Formula	Case	Theory	Remark	Result
Si(100)-(2×1):H, one H per surface dimer atom	reaction Si-H* + B2H6 → Si-B2H5* + H2 (ligand exchange on a hydrogen-ended surface), 1.18 nm² cell	transition-state theory on ωB97M-V//r2SCAN+rVV10 with a CCSD(T) cluster correction	not checked against measurements; other bonds change too	log10 of the rate constant in s⁻¹ from the adsorbed state at 300 °C -0.7; log10 of the rate constant in s⁻¹ from the adsorbed state at 400 °C 1.3
α-cristobalite SiO2(101) surface with 4.9 single silanol groups/nm²	reaction O-H* + SiMe3(NHSiMe3) → O-SiMe2(NHSiMe3)* + CH4 (first ligand exchange), 1.63 nm² cell	transition-state theory on rev-vdW-DF2//r2SCAN+rVV10	r2SCAN+rVV10 missed its lab check on barriers	log10 of the rate constant (s⁻¹) for reaction from the adsorbed state at 100 °C -10.5; log10 of the rate constant (s⁻¹) for reaction from the adsorbed state at 200 °C -5.8; log10 of the rate constant (s⁻¹) for reaction from the adsorbed state at 300 °C -2.7; log10 of the rate constant (s⁻¹) for reaction from the adsorbed state at 400 °C -0.5
H-covered Ge(001)-2×1, with its top layer of Si	reaction H* + H* → H2(g) (recombinative desorption) with one atom from each of two neighbouring top atoms that aren't dimerised (SiH-H and SiH-H), 2.56 nm² cell	transition-state theory on ωB97M-V//r2SCAN+rVV10	r2SCAN+rVV10 missed its lab check on barriers; a lower path may exist	log10 of the rate constant in s⁻¹ at 300 °C -11.7; log10 of the rate constant in s⁻¹ at 400 °C -7.6; log10 of the rate constant in s⁻¹ at 500 °C -4.6